Calculated properties

Task: estimate the r2SCAN meta-GGA result for an In atom (bonded to 5 O at 2.06 to 2.28 Å) in am-InGaZnO<sub>4</sub> (pristine, quenched model 2) (remark: such values missed their lab check, which had only other elements; a learned potential made the glass; the sign means little, as η is near 1).
Answer: ¹¹⁵In quadrupolar coupling constant C_Q 184 MHz and asymmetry parameter η of the electric field gradient tensor 0.90